C adsorbed on Rh(110), 1.6 C atoms/nm², most stable site
functional: rev-vdW-DF2
height of the carbon atom over the uppermost atoms of the pristine surface: 0.17 Å
shortest C–Rh distance: 1.93 Å
Bader charge on C: -0.41 e

transition state for diffusion of C into the stepped Mo(321) surface, 1.8 C atoms/nm², between its most stable site on the surface and that up to 2.15 Å deep
functional: rev-vdW-DF2
height of the carbon atom over the uppermost atoms of the pristine surface: -1.08 Å
shortest C–Mo distance: 1.93 Å
Bader charge on C: -1.23 e

C absorbed interstitially just under the Si-terminated TaSi2(10-12) surface, 1.0 C atoms/nm², most stable site up to 2.15 Å deep
functional: rev-vdW-DF2
height of the carbon atom over the uppermost atoms of the pristine surface: -0.76 Å
shortest C–Si distance: 1.81 Å
Bader charge on C: -2.25 e